First-principles data

| Crystal | Case | Theory | Remark | Result |
|---|---|---|---|---|
| SiH3(a) → SiH2(a) + H(a) on the Ir(111) facet | - | r²SCAN+rVV10//rev-vdW-DF2 | not checked against measurements | reaction energy (each species adsorbed separately) -1.23 eV |
| reaction Mo(CH2CHCH2)Cp(CO)2* + O* → Mo(CH2CHCH2)(CO)2* + cyclo[CH(O)CHCHCHCH]* on Mo(321) | - | rev-vdW-DF2 | this method puts whole depositions too far uphill | reaction energy (each species adsorbed separately) 0.43 eV |
| bare Ru(0001) slab | reaction HexSH → C6H13S* + H* (by C-H scission; HexSH = hexanethiol), 1.01 nm² of surface per supercell | rev-vdW-DF2//r²SCAN+rVV10 | not checked against measurements | reaction energy (from the separated reactants to the adsorbed products, with the surface annealed) -2.19 eV |
| the reaction Al(CH3CH(CH2)CH3)3F* + RuF4* → Al(CH3CH(CH2)CH3)2F* + Ru(CH3CH(CH2)CH3)F4* on Al-terminated RuAl(100) | - | rev-vdW-DF2 | this method puts whole depositions too far uphill | reaction energy (each species adsorbed separately) -0.01 eV |
| decomposition of adsorbed CH3N(CH)CH2CN(CH)CH3 to adsorbed CH3N(CH)CCH2 and adsorbed CH3NCH on Al/Co-terminated CoAl(110) | - | RPBE//rev-vdW-DF2 | not checked against measurements | reaction energy (each species adsorbed separately) -1.07 eV |
| CH3N* dissociation to CH3* + N* on the CoSi2(110) surface exposing both Co and Si | - | RPBE//rev-vdW-DF2 | not checked against measurements | reaction energy (each species adsorbed separately) 0.71 eV |
| amorphous Si3N4 with 4.3 NH2 and 4.3 NH per 100 Å² of surface | reaction N-H* + Ru(tmm)(CO)3 → N-Ru(CO)3(tmm·H)* (Ru(tmm)(CO)3 = tricarbonyl(trimethylenemethane)ruthenium) at a full inhibitor layer of acetylacetone (enol) (bound by Hacac + NH2* → C5H7O2* + NH3; 3.4 per nm²), less one molecule per cell,, 1.16 nm² of surface per supercell | HSE06-D3(BJ)//r²SCAN+rVV10 | not checked against measurements; its edge-sharing tetrahedra may be unusually reactive; one patch of a glass that a learned potential made; other bonds change too; the slab has a lower form | reaction energy (from the separated reactants to the adsorbed products) 1.00 eV |
| reaction TiCpCl* → TiCl* + (Cp)* on Si-terminated C54-TiSi2(111) precovered with 8.8 Si per nm² | slab area 1.36 × 10⁻¹⁴ cm² per cell | r²SCAN+rVV10//rev-vdW-DF2 | this method puts whole depositions too far uphill | reaction energy (each species adsorbed separately) 0.71 eV |
| SiO2(101) in the α-cristobalite phase functionalized with Si-H groups at 4.9 nm⁻² | reaction MoOCl4 → MoOCl4* (with its Mo=O added across a bond of the surface's Si, which opens), 1.63 nm² of surface per supercell | ωB97M-V//r²SCAN+rVV10 | not checked against measurements | reaction energy (from the separated reactants to the adsorbed products) 0.81 eV |
| the reaction CCHCHC* → CHCHC* + C* on Al-terminated θ-CuAl2(001) | - | optB88-vdW//rev-vdW-DF2 | not checked against measurements | reaction energy (each species adsorbed separately) 0.15 eV |
| the reaction chain-C6* → CCCC* + C2* on Al/Sc-terminated Al3Sc(111) | chain-C6: a chain of bare carbon atoms | r²SCAN+rVV10//rev-vdW-DF2 | not checked against measurements; the surface itself rearranges | reaction energy (each species adsorbed separately) -0.05 eV |
| elementary step OH* + * → H* + O* on Rh(211) with 7.5 O/nm² pre-adsorbed | slab area 1.07 × 10⁻¹⁴ cm² per cell | r²SCAN+rVV10//rev-vdW-DF2 | not checked against measurements; the slab's lower magnetic state isn't used | reaction energy (each species adsorbed separately) 0.89 eV |
| fluorinated α-Al2O3(0001) with 15.3×10¹⁴ F/cm² | ligand transfer F* + TiCl4 → Cl* + TiFCl3, which hands Cl to a top Al atom (originally bonded to 3 O and 3 F), periodic surface cell, 1.37 nm² in area | rev-vdW-DF2//r²SCAN+rVV10 | not checked against measurements; a surface atom is also pulled from its site; the product has a lower form | reaction energy (from the separated reactants to the separated products) 2.55 eV; desorption energy of the gaseous product 1.16 eV |
| bare Cu(111) slab | reaction Ru(tmm)(CO)3 → Ru(tmm)(CO)2* + CO* (Ru(tmm)(CO)3 = tricarbonyl(trimethylenemethane)ruthenium) at a full inhibitor layer of trichloro(propyl)silane (bound by Si(nPr)Cl3 → SiC3H7Cl2* + Cl*; 2.0 per nm²), less one molecule per cell,, 1.48 nm² of surface per supercell | r²SCAN+rVV10 | not checked against measurements; the inhibitors move aside, over an unknown barrier | reaction energy (from the separated reactants to the adsorbed products) -1.43 eV |
| decomposition SiClI3* → SiClI2* + I* over Ni-terminated δ-Ni2Si(100), indexed with b < a < c | - | r²SCAN+rVV10//rev-vdW-DF2 | not checked against measurements; a bond is so stretched that an adsorbate may be little more than its pieces | reaction energy (each species adsorbed separately) -2.30 eV |
| Cu native-oxide surrogate, Cu2O(100) with 5.6 bridging OH per square nanometer | reaction MoOCl4 → MoOCl3* + Cl*, 1.43 nm² of surface per supercell | rev-vdW-DF2//r²SCAN+rVV10 | not checked against measurements | reaction energy (from the separated reactants to the adsorbed products) -1.55 eV |